Simulation summary

* C diffusion along the coincidence interface of Cu(111) with β-Si3N4(0001), matched at 9:1 surface cells, rotated by 0°, Si3N4 strained by -0.3% and -0.3%: r2SCAN (remark: this method missed its lab check; an idealized interface) migration barrier of the interstitial C (along [-101]) 1.76 eV, migration barrier of the interstitial C (along [1-21]) 1.76 eV